Computed values

| Compound | System | Theory | Remark | Transition-state energy referenced to the vapour-phase reactant [eV] |
|---|---|---|---|---|
| CpRu(CO)2Et* → CpRu(CO)2(C2H4)* + H* on Ru(101̄5) with 4.1 C₂H₅ per nm² preadsorbed | 1.69 nm² surface supercell | RPBE//rev-vdW-DF2 | any barrier to entering the layer is left out | 2.28 |
| bond scission (CH₃)₃CNH₂(a) → CH₃C(CH₂)(CH₃)NH₂(a) + H(a) on Mo(110) with an ethylbenzene adlayer of 1.7 molecules/nm² | 1.75 nm² cell, PhEt: ethylbenzene | RPBE//rev-vdW-DF2 | the layer rearranges into a higher form than its reference, and a lower one may exist; the search may have missed a lower arrangement of the layer; any barrier to entering the layer is left out | 1.45 |